{"formula": "rutile SnO2", "sg": "P42/mnm", "case": "Ag on Sn's site, charge -1, spin 1, about D2h symmetry, nucleus: Sn with 6 O at 2.02 to 2.08 Å, 3.71 Å from the atom with the most spin, mean of 4 alike", "xc": "PBEsol on HSE06 geometries", "remark": "the isotropic part lacks core polarization", "¹¹⁹Sn isotropic hyperfine parameter [MHz]": 2.12, "axial component b of the tin-119 hyperfine tensor (A∥ = A_iso + 2b) [MHz]": -2.71}